CsFeO2 (space group P212121)
functional: r2SCAN linear response
magnon bandwidth by linear response: 190 meV
Curie-Weiss temperature by linear response: -1577 K
magnon speed by linear response: 61.5 km/s